DFT results

We ran rVV10 on a two-dimensional structure of monoclinic Nb2 S6 Se4 Sn3 (Cm) (1L) and found that its E_vac − E_CBM is 5.55 eV. When orthorhombic Au4 Hg3 Zn1 Zr8 (Immm) is calculated with DFT-PBEsol, the electronic density of states near the Fermi level (within about 0.4 eV) is 0.936 states/eV per atom and the formation energy referenced to the I4/mmm phases of Zr2AuZn and Zr2AuHg is 1.367 meV/atom. When the (100) face of tetragonal Ag1 Al2 Cu2 (P4/mbm) (film 3.6 angstroms in thickness) is calculated with hybrid DFT (HSE06), the electronic density of states near the Fermi level (within about 0.2 eV) is 0.283 states/eV per atom. When Sn substituting for Bi in Cu2InBi2Se2O4 (I4/mmm) (1 in 8) is calculated with DFT (r2SCAN) (remark: doubtful: it includes the strain energy of another functional's geometry), the substitution energy is 0.09 eV. We ran PBEsol+DMFT on orthorhombic LaMnO3 and found that its largest long-lived d-shell local moment in the paramagnetic state is 3.863 μB and its instantaneous d-shell moment (maximum over sites) is 3.996 μB. We ran hybrid DFT (HSE06) on tetragonal Ag1 Ba4 In1 (P4/mmm) and found that its electronic density of states near the Fermi level (within about 0.2 eV) is 1.026 states/eV per atom. When a neutral Ga antisite on the Sc site (next to 4 Cu, 1 Ga, 3 Ru and 6 Sc) in rhombohedral Cu2 Ga1 Ru1 Sc4 (R-3m) (32-atom supercell, referenced to the pure elements) is calculated with DFT-PBEsol, the E_form is 0.48 eV. We ran rev-vdW-DF2 on trigonal Sb1 Te1 (P-3m1) and found that its a is 4.342 Å and its c-axis lattice parameter is 23.76 Å. As measured, it has a = 4.26, c = 23.9 Å (BiSe type). We ran DFT-PBEsol on the (100) surface of Cs2TcBr4I2 (I4/mmm) (11.7 Å film) and found that its electronic density of states near the Fermi level (within about 0.2 eV) is 1.431 states/eV per atom. When Ti-site Cu in tetragonal C1 Ti2 (I41/amd) (1 of 16 replaced) is calculated with optB88-vdW, the electronic density of states near the Fermi level (within about 0.4 eV) is 0.676 states/eV per atom. When orthorhombic Ni1 Pb1 Sn2 Sr1 (Imm2) is calculated with DFT (r2SCAN), the average distance between each Sn atom and its closest neighbour is 2.535 Å. We ran DFT-PBEsol on tetragonal Sc2 Sn1 Zr1 (P4/mmm) and found that its incompressibility is 83 GPa. We ran hybrid DFT (HSE06) on the (001) face of orthorhombic Co6 Nb1 Ti5 (Immm) (film 11.7 angstroms in thickness) and found that its workfunction is 4.32 eV. When the (0001) face of rhombohedral Hf1 Pd3 (R-3m) (film 4.6 angstroms in thickness) is calculated with TM (remark: doubtful: it includes the strain energy of another functional's geometry), the surface energy per unit area is 2.07 J/m2. We ran LAK on orthorhombic Ag5 Mg5 Sr2 (Pmmm) and found that its electronic density of states near the Fermi level (within about 0.4 eV) is 0.486 states/eV per atom. When MoMnFeGa (F-43m) is calculated with hybrid DFT (HSE06), the calculated energy gap is 0.00 eV.